First-principles data

Within r²SCAN, Ti3MoPd2 in Cmmm is found to have a permittivity at 633 nm (ε1) of 4.8 and a permittivity at 633 nm (ε2) of 27.

Ag8Cr3O12I2 in P63/m was studied in r2SCAN + SOC, where its valence spin splitting equals 0.00 meV, its valence spin splitting coefficient α equals 0.00 eV Å, its conduction spin splitting equals 0.00 meV and its conduction spin splitting coefficient α equals 0.00 eV Å.